First-principles data

Q: What does r2SCAN on HSE06 geometries give for interstitial As in GaAs (charge 0, spin 1/2, about Cs symmetry, nucleus: As with 4 Ga at 2.42 to 2.46 Å, 4.03 Å from the atom with the most spin, mean of 2 alike)?
A: The ⁷⁵As NQCC is -13.1 MHz and the spin density integrated over the atom's Voronoi cell is 0.011 electrons.

Q: What does DFT-HSE06 give for a pair made of an Al substitutional on Si and an As substitutional on Si in α-quartz SiO2 [P3_221] (charge +1, spin 1/2, about C1 symmetry, nucleus: As with 4 O at 1.65 to 1.68 Å, part of the defect, 4.05 Å from the atom with the most spin) (remark: HSE06, which gave the structure, may spread the hole too far)?
A: The ⁷⁵As NQCC is -34.6 MHz, the electric field gradient asymmetry parameter is 0.58 and the spin density integrated over the atom's Voronoi cell is 0.000 electrons.

Q: What does DFT-HSE06 give for As on N's site next to a vacancy of N in wurtzite GaN [P63mc] (charge 0, spin 1/2, about Cs symmetry, nucleus: As with 4 Ga at 2.27 to 2.31 Å, part of the defect, 3.56 Å from the atom with the most spin)?
A: The ⁷⁵As NQCC is 47.4 MHz, the electric field gradient asymmetry parameter is 0.34, the spin density integrated over the atom's Voronoi cell is -0.004 electrons, the s contribution to the site's PAW-sphere spin magnetisation is -0.001 electrons and the atomic p spin population ρp (PAW sphere) is -0.003 electrons.

Q: What does r2SCAN on HSE06 geometries give for the As–vacancy pair in diamond (C) (charge 0, spin 1/2, about C2h symmetry, nucleus: As with 6 C at 1.99 to 2.02 Å, part of the defect, 2.01 Å from the atom with the most spin)?
A: The ⁷⁵As NQCC is 58.4 MHz and the spin density integrated over the atom's Voronoi cell is -0.009 electrons.

Q: What does DFT-HSE06 give for As on Al's site in wurtzite AlN [P63mc] (charge -1, spin 1/2, about Cs symmetry, nucleus: As with 2 N at 1.95 Å, part of the defect and with the most spin) (remark: this charge is never the stable one)?
A: The ⁷⁵As NQCC is -176 MHz, the electric field gradient asymmetry parameter is 0.46, the spin density integrated over the atom's Voronoi cell is 0.472 electrons, the s contribution to the site's PAW-sphere spin magnetisation is 0.011 electrons, the atomic p spin population ρp (PAW sphere) is 0.272 electrons and the integrated d spin density inside the atomic PAW sphere is 0.009 electrons.

Task: estimate the PBEsol on HSE06 geometries result for a pair made of substitutional As and an interstitial N atom in Si (charge +1, spin 1/2, about C1 symmetry, nucleus: As with 4 Si at 2.40 to 2.42 Å, part of the defect, 4.57 Å from the atom with the most spin) (remark: this charge is never the stable one).
Answer: ⁷⁵As NQCC -15.9 MHz and spin density integrated over the atom's Voronoi cell 0.009 electrons